First-principles data

barium aluminum tantalum oxide (Ba2AlTaO6) [Fm-3m] by r2SCAN+D3(BJ)-ATM -> computed band-gap energy 4.1 eV